Computed values

Calculations on AgBiO2 (space group P21/m) with r2SCAN+rVV10 yield a mean on site force constant (Ag) of 131 N/m, a mean on site force constant (Bi) of 222 N/m and a mean on site force constant (O) of 153 N/m.

With r2SCAN+U, we obtain for iron cobaltite (Co2FeO4) (space group #74) a mean on site force constant (Co) of 316 N/m, a mean on site force constant (Fe) of 258 N/m and a mean on site force constant (O) of 229 N/m.

With r²SCAN, we obtain for Hf3O3N2 (space group #63) a mean on site force constant (Hf) of 364 N/m, a mean on site force constant (O) of 208 N/m and a mean on site force constant (N) of 288 N/m.

With r²SCAN, we obtain for Ba3Si2B6O16 (space group #2) a mean on site force constant (Ba) of 103 N/m, a mean on site force constant (Si) of 764 N/m, a mean on site force constant (B) of 534 N/m and a mean on site force constant (O) of 374 N/m.

Calculations on SrRh2(P2O7)2 (space group P-1) with r²SCAN yield a mean on site force constant (Sr) of 91 N/m, a mean on site force constant (Rh) of 532 N/m, a mean on site force constant (P) of 975 N/m and a mean on site force constant (O) of 373 N/m.

With r2SCAN+U, we obtain for Mg14ZnFeO16 (space group #47) a mean on site force constant (Mg) of 186 N/m, a mean on site force constant (Zn) of 163 N/m, a mean on site force constant (Fe) of 196 N/m and a mean on site force constant (O) of 191 N/m.

With r2SCAN+rVV10, we obtain for MnSeS (space group #160) a mean on site force constant (Mn) of 182 N/m, a mean on site force constant (Se) of 124 N/m and a mean on site force constant (S) of 127 N/m.

Calculations on CsNa2Cl3·2H2O (space group C2/c) with r²SCAN yield a mean on site force constant (Cs) of 27 N/m, a mean on site force constant (Na) of 43 N/m, a mean on site force constant (O) of 547 N/m, a mean on site force constant (H) of 266 N/m and a mean on site force constant (Cl) of 38 N/m.

Calculations on BaCuCrTe3 (space group P21/m) with r2SCAN+rVV10 yield a mean on site force constant (Ba) of 62 N/m, a mean on site force constant (Cu) of 54 N/m, a mean on site force constant (Cr) of 119 N/m and a mean on site force constant (Te) of 95 N/m.

Calculations on serrabrancaite (MnPO4·H2O) with r2SCAN+U yield a mean on site force constant (Mn) of 344 N/m, a mean on site force constant (H) of 248 N/m, a mean on site force constant (P) of 970 N/m and a mean on site force constant (O) of 390 N/m.

With r²SCAN, we obtain for Zn2Ge2AsP3 (space group #5) a mean on site force constant (Zn) of 116 N/m, a mean on site force constant (Ge) of 209 N/m, a mean on site force constant (As) of 185 N/m and a mean on site force constant (P) of 192 N/m.

With r²SCAN, we obtain for Co6Al5Si (space group #65) a mean on site force constant (Co) of 193 N/m, a mean on site force constant (Al) of 189 N/m and a mean on site force constant (Si) of 165 N/m.

Calculations on Rb2(N3)I (space group P4/mbm) with r2SCAN+rVV10 yield a mean on site force constant (Rb) of 31 N/m, a mean on site force constant (N) of 673 N/m and a mean on site force constant (I) of 30 N/m.

With r2SCAN+rVV10, we obtain for Ba2GaSnAs (space group #11) a mean on site force constant (Ba) of 57 N/m, a mean on site force constant (Ga) of 99 N/m, a mean on site force constant (Sn) of 70 N/m and a mean on site force constant (As) of 100 N/m.

Calculations on NaMgSb (space group P4/nmm) with r2SCAN+rVV10 yield a mean on site force constant (Na) of 20 N/m, a mean on site force constant (Mg) of 75 N/m and a mean on site force constant (Sb) of 85 N/m.

Calculations on Zn3In2Te6 (space group R3) with r2SCAN+rVV10 yield a mean on site force constant (Zn) of 80 N/m, a mean on site force constant (In) of 118 N/m and a mean on site force constant (Te) of 108 N/m.

With r2SCAN+rVV10, we obtain for Ba2Cd2O2TeSe (space group #156) a mean on site force constant (Ba) of 86 N/m, a mean on site force constant (Cd) of 111 N/m, a mean on site force constant (O) of 108 N/m, a mean on site force constant (Te) of 98 N/m and a mean on site force constant (Se) of 89 N/m.

Calculations on AgZn3(CO3)4 (space group #5) with r²SCAN yield a mean on site force constant (Ag) of 105 N/m, a mean on site force constant (Zn) of 125 N/m, a mean on site force constant (C) of 858 N/m and a mean on site force constant (O) of 392 N/m.

With r²SCAN, we obtain for La4RhO7 (space group #12) a mean on site force constant (La) of 187 N/m, a mean on site force constant (Rh) of 288 N/m and a mean on site force constant (O) of 130 N/m.

With r²SCAN, we obtain for AgMoO3F (space group P21/m) a mean on site force constant (Ag) of 63 N/m, a mean on site force constant (Mo) of 744 N/m, a mean on site force constant (O) of 249 N/m and a mean on site force constant (F) of 98 N/m.

With r2SCAN+rVV10, we obtain for CsErS2 (space group #166) a mean on site force constant (Cs) of 39 N/m, a mean on site force constant (Er) of 135 N/m and a mean on site force constant (S) of 98 N/m.

With r2SCAN+rVV10, we obtain for CsAg4Cl7 (space group Immm) a mean on site force constant (Cs) of 19 N/m, a mean on site force constant (Ag) of 78 N/m and a mean on site force constant (Cl) of 50 N/m.

With r2SCAN+rVV10, we obtain for Sr2Ca3Sb4 (space group #14) a mean on site force constant (Sr) of 56 N/m, a mean on site force constant (Ca) of 64 N/m and a mean on site force constant (Sb) of 78 N/m.

With r²SCAN, we obtain for RuSeS (space group #198) a mean on site force constant (Ru) of 292 N/m, a mean on site force constant (Se) of 232 N/m and a mean on site force constant (S) of 214 N/m.

With r2SCAN+rVV10, we obtain for Sr2GeTe2S2 (space group #11) a mean on site force constant (Sr) of 56 N/m, a mean on site force constant (Ge) of 219 N/m, a mean on site force constant (Te) of 75 N/m and a mean on site force constant (S) of 119 N/m.

Calculations on Ba6Te5Se (space group #12) with r2SCAN+rVV10 yield a mean on site force constant (Ba) of 60 N/m, a mean on site force constant (Te) of 58 N/m and a mean on site force constant (Se) of 46 N/m.

With r2SCAN+rVV10, we obtain for Ag2HgSnSe2S2 (space group #42) a mean on site force constant (Ag) of 51 N/m, a mean on site force constant (Hg) of 61 N/m, a mean on site force constant (Sn) of 193 N/m, a mean on site force constant (Se) of 114 N/m and a mean on site force constant (S) of 121 N/m.

Calculations on CuAuAl2Te4 (space group #82) with r2SCAN+rVV10 yield a mean on site force constant (Cu) of 65 N/m, a mean on site force constant (Au) of 55 N/m, a mean on site force constant (Al) of 134 N/m and a mean on site force constant (Te) of 133 N/m.

Calculations on BaZn3Sn4O12 (space group Im-3) with r²SCAN yield a mean on site force constant (Ba) of 183 N/m, a mean on site force constant (Zn) of 133 N/m, a mean on site force constant (Sn) of 398 N/m and a mean on site force constant (O) of 196 N/m.

With r2SCAN+rVV10, we obtain for GeP2S6 (space group #146) a mean on site force constant (Ge) of 132 N/m, a mean on site force constant (P) of 362 N/m and a mean on site force constant (S) of 152 N/m.

With r²SCAN, we obtain for zinc-blende GaN (space group F-43m) a mean on site force constant (Ga) of 303 N/m and a mean on site force constant (N) of 311 N/m.

With r²SCAN, we obtain for La2CuInS5 (space group #62) a mean on site force constant (La) of 117 N/m, a mean on site force constant (Cu) of 60 N/m, a mean on site force constant (In) of 112 N/m and a mean on site force constant (S) of 105 N/m.